Simulation summary

r²SCAN gives Nb2O3 (niobium(III) oxide) in C2/c, #15 (at 600 K) (remark: metallic, and in good metals electrons carry most of the heat; by r2SCAN, their part is 11 W/(m K) at 300 K; the lattice part leaves out scattering by electrons, so may be too high) a lattice thermal conductivity of 11 W m⁻¹ K⁻¹, a lattice thermal conductivity without isotope scattering of 11 W m⁻¹ K⁻¹, a phonon thermal conductivity for a grain size of 100 nm of 7.2 W m⁻¹ K⁻¹, a phonon thermal diffusivity of 3.1 mm²/s, a CV of 3.40 MJ/(m³ K) and a heat-capacity-weighted phonon–phonon linewidth in per cent of frequency of 1.5.

r²SCAN predicts that NaP (sodium monophosphide) in P212121, #19 (at 300 K) has a lattice contribution to the thermal conductivity parallel to a of 1.4 W m⁻¹ K⁻¹, a lattice thermal conductivity along the b axis of 0.88 W m⁻¹ K⁻¹ and a phonon thermal conductivity parallel to c of 0.92 W m⁻¹ K⁻¹.

r2SCAN+rVV10 predicts that Cu2HgSiTe2Se2 in Fmm2 (at 300 K) has a lattice contribution to the thermal conductivity parallel to a of 1.1 W m⁻¹ K⁻¹, a lattice thermal conductivity along the b axis of 1.2 W m⁻¹ K⁻¹ and a phonon thermal conductivity parallel to c of 0.90 W m⁻¹ K⁻¹.

r2SCAN+rVV10 predicts that AgLaBaS3 in Pnma, #62 (at 300 K) has a lattice thermal conductivity of 1.7 W m⁻¹ K⁻¹, a lattice thermal conductivity without isotope scattering of 1.7 W m⁻¹ K⁻¹, a phonon thermal conductivity for a grain size of 100 nm of 1.3 W m⁻¹ K⁻¹, a phonon thermal diffusivity of 1.1 mm²/s, a CV of 1.51 MJ/(m³ K) and a heat-capacity-weighted phonon–phonon linewidth in per cent of frequency of 2.1.

r2SCAN+U gives MgZnMn2O6 in R3 (at 300 K) a lattice contribution to the thermal conductivity parallel to a of 13 W m⁻¹ K⁻¹, a lattice thermal conductivity along the b axis of 13 W m⁻¹ K⁻¹ and a phonon thermal conductivity parallel to c of 8.8 W m⁻¹ K⁻¹.

r2SCAN+U gives Fe3Ba2O8 in P-1, #2 (at 300 K) a lattice thermal conductivity of 3.3 W m⁻¹ K⁻¹, a lattice thermal conductivity without isotope scattering of 3.3 W m⁻¹ K⁻¹, a phonon thermal conductivity for a grain size of 100 nm of 2.5 W m⁻¹ K⁻¹, a phonon thermal diffusivity of 1.4 mm²/s, a CV of 2.33 MJ/(m³ K) and a heat-capacity-weighted phonon–phonon linewidth in per cent of frequency of 3.1.

Measurements on CaO (Fm-3m) find a thermal conductivity of 14 W/(m K) (ceramic, pore-free). r²SCAN gives CaO (calcium oxide) (at 300 K) a lattice thermal conductivity of 28 W m⁻¹ K⁻¹, a lattice thermal conductivity without isotope scattering of 29 W m⁻¹ K⁻¹, a phonon thermal conductivity for a grain size of 100 nm of 17 W m⁻¹ K⁻¹, a phonon thermal diffusivity of 11 mm²/s, a CV of 2.53 MJ/(m³ K) and a heat-capacity-weighted phonon–phonon linewidth in per cent of frequency of 1.5.

r²SCAN gives Ca2SnO4 (calcium orthostannate) in Pbam, #55 (at 300 K) a lattice thermal conductivity of 11 W m⁻¹ K⁻¹, a lattice thermal conductivity without isotope scattering of 12 W m⁻¹ K⁻¹, a phonon thermal conductivity for a grain size of 100 nm of 7.4 W m⁻¹ K⁻¹, a phonon thermal diffusivity of 4.5 mm²/s, a CV of 2.53 MJ/(m³ K) and a heat-capacity-weighted phonon–phonon linewidth in per cent of frequency of 1.4.